Simulation summary

Task: estimate the r²SCAN result for LiAlW₂O₈ (P2).
Answer: V/N 13 Å^3/atom